Computed values

formula; symmetry; theory; result
Ag2Ga2Sn; C2/m; r²SCAN; "elastic constant C11 127 GPa; elastic constant C12 55.5 GPa; elastic constant C13 65.5 GPa; elastic constant C22 80.9 GPa; elastic constant C23 53.2 GPa; elastic constant C33 70.7 GPa"
Mg8PdIn2; I4/mmm; r²SCAN; "shear modulus G 27.6 GPa; modulus of elasticity 69.8 GPa; Poisson's ratio ν 0.27; mass density 3.72 g/cc; B 49.4 GPa; A_U 0.68"